When a free-standing (112) slab of tetragonal (P42/nmc) HfO2 with 8 cation layers (indexing cell: 3.6 × 3.6 × 5.2 Å, surface substitution: 3 O by 2 N, substitutions per face: 1 per 36 Å² cell) is calculated with r2SCAN+rVV10 (remark: not checked against measurements; it may have no barrier to the lower form; only metastable), the cation layer 1 effective coordination number (layers numbered from the surface, mean of top and bottom) is 4.8, the cation layer 2 effective coordination number (layers numbered from the surface, mean of top and bottom) is 6.4, the cation layer 3 effective coordination number (layers numbered from the surface, mean of top and bottom) is 6.8 and the cation layer 4 effective coordination number (layers numbered from the surface, mean of top and bottom) is 6.1.
When Br + In(CH3)3 → HBr + In(CH2)(CH3)2 (abstraction, gas phase) is calculated with r2SCAN-D4 on a saddle from the learned potential OrbMol-v2 (remark: not checked against measurements; DFT didn't confirm this saddle), the relative electronic energy of the doublet TS (separated reactants = 0) is -11.8 kJ/mol.
We ran DFT-LDA on wurtzite GaN co-doped with Ca (4.17% of cation sites) and Ge (4.17% of cation sites) (fully relaxed, single Ga44Ca2Ge2N48 SQS) (remark: not checked against measurements) and found that its cell parameter a is 3.173 Å and its cell length c is 5.164 Å.
When a surface Al atom (bonded to 6 Al, and to F of the adsorbate; 0.3 Å above the adsorbate-free surface's top heavy atom; one of 2 alike) beside the adsorbed product of the step WF6 → WF5* + F* on clean Al(111) surface (surface coverage 0.91 nm⁻²) is calculated with r2SCAN ΔSCF on r2SCAN+rVV10 geometries (remark: its lab check passed, but had no case like this; the product may have lower forms), the Al 2p3/2 binding energy (referenced to the Fermi level, calibrated to one measured line) is 73.30 eV, the Al 2p3/2 binding energy shift relative to the substrate peak is 0.65 eV, the initial-state component of the Al 2p3/2 binding energy shift with respect to the substrate line is 0.54 eV and the Al 2p3/2 final-state shift vs. the substrate line is 0.11 eV.
We ran r2SCAN-D4//rev-vdW-DF2 on solid C4H10BCl3O (SMILES CC[O+](CC)[B-](Cl)(Cl)Cl) (molecular crystal, space group Pbcn, 8 formula units per primitive cell) (remark: the same calculation in rev-vdW-DF2 missed its lab check on differences between like compounds; melting and decomposition are ignored) and found that its log10 VP (Pa, 25 °C) is 0.5, its log10 VP (Pa, 50 °C) is 1.6, its log10 VP (Pa, 100 °C) is 3.4, its log10 VP (Pa, 150 °C) is 4.8 and its sublimation point at 1 Torr is 336 K.
When the band of the C-H stretch of CH bonded to two C and Co (5 modes per cell) at the reacting site after the step CoCp(CO)2 → Co(C5H5)(CO)* + CO* on bare Ir(111) (1.0 nm² cell) is calculated with r2SCAN+rVV10 (remark: the product may have lower forms), the mean bond length ⟨r⟩ of the stretching bonds is 1.081 Å and the Cartesian IFC between the bonded atoms in the bond direction is 34.1 eV/Å².
When a H–O defect pair (H(i)–O(Se)) in 2H-Se2W (2H polytype, at the measured lattice, charge 0, C3v symmetry, local vibrational mode: the 3rd highest of 4) is calculated with GGA-PBEsol, the harmonic wavenumber for a supercell of 72 lattice sites with single-k-point sampling is 435 cm⁻¹.
We ran PBEsol ΔSCF on r2SCAN+rVV10 geometries on a surface Mo atom (bonded to 10 Mo, and to Si of the adsorbate; level with the adsorbate-free surface's top heavy atom; one of 2 alike) beside reacted SiH3 (split into SiH (on Mo) and 2 × H (on Mo)) on bare Mo(110) (coverage 0.89 per nm²) (remark: its lab check passed, but had no case like this; other products may be lower) and found that its Mo 3d5/2 binding energy (referenced to the Fermi level, calibrated to one measured line) is 227.60 eV and its Mo 3d5/2 binding energy shift relative to the substrate peak is -0.30 eV.
When gaseous CrO2(OEt)2⁻ (doublet, anion of: diethoxodioxochromium) is calculated with ωB97X-D3(BJ), the ZPVE is 4.013 eV.
When Lu substituting for Al at the 180° domain wall on (10-10) in wurtzite AlN (inversion domain boundary of zigzag IDB* type, charge state 0, wall area per defect 185 Å²) is calculated with PBEsol on r2SCAN+rVV10 geometries (remark: not checked against measurements), the binding energy between defect and domain wall, Eb > 0 for attraction is 0.058 eV and the absolute energy difference between the two domains is 0.000 eV.
When antipolar o-ZrO2 (Pbca) with 12.5% Y cation substitution compensated by 3.12% vacancies on the O sublattice (in-plane lattice fixed to the polar phase's (001) plane at +2% biaxial strain, most stable orientation of this phase, one Zr28Y4O62 special quasirandom structure) is calculated with GGA-PBEsol (remark: not checked against measurements; a more distorted form of the stress-free polar phase is lower), the energy difference from the polar Pca2_1 film, E − E_film(Pca2_1) is -26.1 meV per formula unit.
We ran RPBE-D3//r2SCAN+rVV10 on ZrCp(NMe2)3 adsorbed on bare β-Si3N4(0001) (coverage 0.67 per nm², intact) (remark: not checked against measurements; partly dissociated, with a bond stretched by over 18%; the surface is metastable, as it has a lower form) and found that its binding energy to the surface (negative if bound) is -6.73 eV.